compound & symmetry & case & method & remark & result \\
\hline
surface-bound SiH$_{3}$ on (210)-oriented TiSi (silicon termination, axial lengths b < c < a) & - & - & RPBE//rev-vdW-DF2 & the same calculation in rev-vdW-DF2 missed its lab check & E$_{f}$ (vs. SiH$_{4}$(g), H$_{2}$(g)) -0.37 eV \\
Ru(ads) on Ru(0001) (N precoverage: 5.9 atoms per nm²) & - & 1.02 nm² surface supercell & r2SCAN+rVV10//rev-vdW-DF2 & the same calculation in rev-vdW-DF2 missed its lab check on clean surfaces & ΔE$_{f}$ (reference: Ru(s)) 1.81 eV; adsorption energy difference from the bare surface (positive if weaker) 0.43 eV \\
Gd-substituted AlN in the layered hexagonal phase, kept flat, with Gd at 33.3% cation-site occupancy & - & zero pressure, one Al$_{32}$Gd$_{16}$N$_{48}$ SQS & GGA-PBEsol & not checked against measurements & a-axis length 3.540 angstrom; c-axis length 4.606 angstrom \\
initially bare Cu(110), after adsorbing 8.4 I per nm² & - & reaction HI(g) → I(surface) + 1/2 H2(g), 0.72 nm² cell & rev-vdW-DF2//r2SCAN+rVV10 & r2SCAN+rVV10 missed its lab check; a rebuilt layer, which a real surface needn't reach & avg. reaction energy, zero to current coverage -1.44 eV \\
(110)-oriented CuI surface & - & reaction Cu* + I* + TMEDA(g) → Cu vacancy + CuI(TMEDA)(g) (TMEDA = tetramethylethylenediamine) at a top Cu atom (originally bonded to 3 I), surface unit cell of 1.52 nm² & RPBE//r2SCAN+rVV10 & not checked against measurements; includes a rearrangement of the surface; the vacancy's form may be peculiar to r2SCAN+rVV10 & overall reaction energy per removed atom 0.34 eV \\
amorphous ternary oxide containing indium and zinc in a mole ratio of 1 to 5 & - & In atom (neighbours O at 2.07, 2.07, 2.09, 2.12 and 2.50 Å; nearest metal Zn at 3.13 Å; 3.57 Å from the defect) at interstitial H (charge 0; as H on metal; nearest metals Zn at 1.7 Å, Zn at 1.7 Å, Zn at 2.6 Å, Zn at 2.8 Å and Zn at 2.9 Å) & HSE06 on r2SCAN geometries & a learned potential made the glass; this form is never the stable one in HSE06 & integrated s spin density within the atom's PAW sphere -0.001 electrons; n$_{p}$↑ − n$_{p}$↓ within the atomic PAW sphere -0.001 electrons; l = 2 spin population in the atom's PAW augmentation sphere 0.001 electrons \\
Ta & Im-3m & V on Ta's site at the coherent twin boundary on (112), after sliding sideways from the ideal structure & RPBE on r2SCAN geometries & not checked against measurements; this method finds another magnetic state & E$_{seg}$ at the site nearest the fault plane, negative for binding 0.013 eV; ΔE$_{seg}$ (most favorable site near the fault, negative = segregation favored) -0.064 eV \\
amorphous-phase In$_{2}$O$_{3}$ & - & In atom (bonded to 5 O at 2.02 to 2.19 Å), no defects, quench #4 & r2SCAN meta-GGA & such values missed their lab check, which had only other elements; a learned potential made the glass; the sign means little, as η is near 1 & C_Q(¹¹⁵In) -187 MHz; η (EFG) 0.92 \\
*CH$_{3}$N(CH$_{3}$)CH$_{2}$CHN(CH$_{2}$)CH$_{3}$ → *CH$_{3}$N(CH$_{3}$)CH$_{2}$CN(CH$_{2}$)CH$_{3}$ + *H on NiSi$_{2}$(111) (Si-terminated) & - & - & optB88-vdW//rev-vdW-DF2 & the same calculation in rev-vdW-DF2 missed its lab check & activation energy (E$_{a}$) relative to the adsorbed reactant state 1.15 eV \\
orthorhombic Pd$_{3}$Si & Pnma & r²SCAN geometry, c < a < b setting & r2SCAN meta-GGA & - & G/A (ballistic) across (111) 0.245 ×10¹⁵ S/m² \\
Sr$_{2}$TiO$_{4}$ in the Ruddlesden-Popper structure & - & (001) film, +1% epitaxial strain, I4/mmm structure & r2SCAN+rVV10 & not checked against measurements & energy cost of straining the stress-free cell 16.6 meV per formula unit; mean in-plane stress σ$_{∥}$ (tension positive) 2.7 GPa \\
monoclinic ZrO2 & P21/c & Cu on Zr's site, charge +1, spin 1, about C1 symmetry, nucleus: Cu with 4 O at 1.80 to 1.84 Å, part of the defect, 1.84 Å from the atom with the most spin & HSE06 hybrid DFT & transition-metal guests' couplings missed their lab check; a lower, rearranged state exists & isotropic hyperfine coupling constant a$_{iso}$ for ⁶³Cu -49.5 MHz; ⁶³Cu anisotropic HFCC T with A∥ = A$_{iso}$ + 2T 8.78 MHz \\